Simulation summary

| formula | space group | case | measured | theory | remark | result |
|---|---|---|---|---|---|---|
| Hf1 N5 Ti5(010) surface | C2/m, #12 | - | - | r2SCAN | - | electron work function 2.7 eV |
| Ba4 Mo3 O10 | I4/mmm, #139 | - | - | r2SCAN | - | D_calc 6.81 g/cm3; formation energy with respect to competing phases 1 meV/atom; cohesive energy 5.82 eV per atom; DOS at EF 0.30 per eV per atom |
| dizirconium silicide | P-62m, #189 | - | Zr2Si (tetragonal, I4/mcm): formation enthalpy -208.5 kJ/mol | r2SCAN | - | heat of formation -0.8 eV per atom |
| hexagonal Ni₃Sn(11-20) surface | - | NM calculation | - | r2SCAN | - | surface energy γ 1.8 J/m^2 |
| O7 Sc2 Ti2 | Fd-3m, #227 | - | - | r2SCAN | - | shear modulus μ 107 GPa; Young's modulus of elasticity 275 GPa |
| fcc lithium(100) surface | - | - | - | RPBE | on (100) | DFT-RPBE H₂O dissociation barrier relative to the adsorbed molecule 0.31 eV; RPBE transition-state energy for H₂O dissociation -0.182 eV; E_ads(dissociated H₂O, adjacent fragments, RPBE) -2.64 eV |
| C2 Hf3 Zr1 | R-3m, #166 | dilute-limit Sb incorporation | - | r2SCAN | - | ΔH_sol(Sb on C site) 2.19 eV; ΔH_sol(Sb on C site) at saturation 4.48 eV; ΔV per Sb-for-C substitution 20.9 Å3 |
| silicon triboride | Imma, #74 | - | - | r2SCAN | - | heat of formation 0.0 eV per atom |
| Ca14CdZnO16 | P4mm | - | - | HSE06 | - | volume per atom 14 Å³ per atom |
| γ-Ni₃₁Si₁₂ | - | Cl interstitial | - | r2SCAN | with the framework broken | binding energy of a single interstitial Cl atom -2.72 eV |
| Ga2Si2O7 | C2/c | - | - | r2SCAN | - | B0 129 GPa |
| Au1 Ge1 Se1 | Pbcn, #60 | - | - | r²SCAN+D4 | - | D_calc 8.31 g/cm3; formation energy with respect to competing phases -38 meV/atom |
| Hf2 Sb3 Sc3 | P6₃/mcm, #193 | - | - | r2SCAN | - | shear modulus μ 50 GPa; Young's modulus of elasticity 128 GPa |
| B1 aluminum nitride | - | Ca incorporated on the Al sublattice | - | a hydrogen-like model (on r²SCAN's band mass) | a hydrogen-like estimate | EA − EV 0.05 eV; deepest defect level measured from the nearest band edge 0.05 eV |
| RhSn2 | I4/mcm | (110) surface, sites: 1 | - | RPA, on RPBE's structures | - | ΔE_ads of OH at the RPA level 0.25 eV |
| Sc5SiSe5 | C2/m | - | - | r2SCAN | - | elongation of the equilibrium morphology 1.06; Wulff shape flatness 1.093; surface area fraction of the dominant form on the equilibrium crystal shape 36 %; Wulff-shape surface energy Σγ_hkl A_hkl/ΣA_hkl 0.60 J/m^2; formation energy ΔEf for a 5 nm crystallite -1.633 eV per atom; sphericity (Wulff construction) 0.82 |
| Sc3 Se1 | Cmcm, #63 | - | - | r²SCAN+rVV10 | the magnetic order is undecided | magnetization M 0.0 μ_B/atom |
| Al2 Ca1 Ge2 | P-3m1, #164 | - | - | r2SCAN | - | magnetization M 0.0 μ_B/atom |
| HgCd2Te3 | Cc | interstitial Li | - | the study of a defect (r²SCAN+rVV10, against HSE06's band edges) | - | defect formation energy for a midgap Fermi level, minimized over the allowed atomic chemical potentials 0.26 eV; ΔEf of the interstitial (EF at mid-gap, μ of the pure element) -1.35 eV |
| Mg2 S3 Zn1 | Cc, #9 | - | - | evGW0 | - | calculated band-gap energy 5.1 eV |
| copper germanium telluride | Imm2, #44 | - | Cu2GeTe3 (phase not stated): density 5.95 g/cm³ (300 K) | r²SCAN+rVV10 | - | D_calc 6.11 g/cm3; formation energy with respect to competing phases 15 meV/atom; cohesive energy 3.40 eV per atom; DOS at EF 0.15 per eV per atom |
| PtGa | P213 | (100) surface | - | the study of adsorption in HSE06+D4 (starting from r²SCAN's structures) | - | adsorption energy E_ads of CO calculated using HSE06 with the D4 dispersion correction -1.49 eV |
| Sc2SeS2 | C2/m | (131) surface | - | r2SCAN | - | VBM depth below vacuum 5.8 eV |
| BaNd2Cr2O7 | I4/mmm | - | - | r2SCAN | - | volume per atom 13 Å³ per atom |
| Ni3 Sb4 Sm3 | I-43d, #220 | - | - | r2SCAN | - | D_calc 8.47 g/cm3; formation energy with respect to competing phases 35 meV/atom; DOS at EF 0.62 per eV per atom |
| Be1 Mg1 P4 Sn2 | I-4, #82 | - | - | r2SCAN | - | calculated Eg (direct) 1.51 eV |
| BaGaF5 | P212121 | - | - | r2SCAN | - | D_calc 5.14 g/cm3; cohesive energy 4.85 eV per atom |
| Ag3 N1 O3 Se1 | R3c, #161 | - | - | HSE06 with spin-orbit coupling where it matters, at 300 K | - | conduction-band DOS effective mass from HSE06 0.45 m_e |
| Al3 Au1 Ni4(112) surface | P4/mmm, #123 | - | - | r2SCAN | on (112), next to Al and Ni | energy of dissociatively adsorbed H₂ with adjacent fragments, using the r²SCAN functional -1.13 eV |
| Nb1 O4 Ta1 | I4₁, #80 | - | - | r2SCAN | no self-trapped carrier was found | self-trapping energy EST for electrons 0.00 eV |
| Bi2 Eu4 O1 | I4/mmm, #139 | - | - | r2SCAN | - | volume per atom 30 Å³ per atom |
| Cu1 K1 S4 Y2 | Cmcm, #63 | - | - | r2SCAN | - | D_calc 3.73 g/cm3; cohesive energy 5.03 eV per atom |